At the MACE-MPA-0 (machine-learned potential) level, cubic MgZrIrCo intermetallic (F4̄3m, #216) (ε_biax = +3% in the (110) plane, all other strains zero) (remark: without LO-TO splitting) shows a maximum zone-center phonon frequency (no LO-TO splitting) of 280 cm-1.